crystal  method  remark  result
amorphous Zn74Ga26 oxide  r2SCAN+rVV10  a learned potential made the glass  ⟨Z*⟩ of Ga 2.82 e; ⟨Z*⟩ of O -2.03 e; ⟨Z*⟩ of Zn 2.10 e
amorphous Si-H-C (25 at.% H and 11 at.% C, balance Si, mass density 2.160 g cm⁻³)  r2SCAN+rVV10  a learned potential made the glass; the alloy has partly unmixed  ⟨Z*⟩ of C -1.16 e; ⟨Z*⟩ of H -0.18 e; ⟨Z*⟩ of Si 0.27 e
amorphous Al0.49Y0.24Hf0.18Zr0.09O1.635  r2SCAN+rVV10  a learned potential made the glass  ⟨Z*⟩ of Al 2.81 e; ⟨Z*⟩ of Hf 4.55 e; ⟨Z*⟩ of O -2.16 e; ⟨Z*⟩ of Y 3.77 e; ⟨Z*⟩ of Zr 4.70 e
amorphous Si0.43Y0.26Al0.24B0.07O1.715  r2SCAN+rVV10  a learned potential made the glass  ⟨Z*⟩ of Al 2.78 e; ⟨Z*⟩ of B 2.20 e; ⟨Z*⟩ of O -1.82 e; ⟨Z*⟩ of Si 3.19 e; ⟨Z*⟩ of Y 3.61 e
amorphous Sb35As29S36  r2SCAN+rVV10  a learned potential made the glass  ⟨Z*⟩ of As -0.12 e; ⟨Z*⟩ of S -2.32 e; ⟨Z*⟩ of Sb 2.46 e
amorphous Si0.82B0.18O1.91  r2SCAN+rVV10  a learned potential made the glass; the cells have voids  ⟨Z*⟩ of B 2.12 e; ⟨Z*⟩ of O -1.59 e; ⟨Z*⟩ of Si 3.22 e
amorphous Ge0.23Te0.48Se0.29  r2SCAN+rVV10  a learned potential made the glass  ⟨Z*⟩ of Ge 2.34 e; ⟨Z*⟩ of Se -1.52 e; ⟨Z*⟩ of Te -0.20 e
amorphous Ga0.37In0.32Sn0.31O1.65  r2SCAN+rVV10  a learned potential made the glass  ⟨Z*⟩ of Ga 2.99 e; ⟨Z*⟩ of In 3.33 e; ⟨Z*⟩ of O -2.06 e; ⟨Z*⟩ of Sn 4.01 e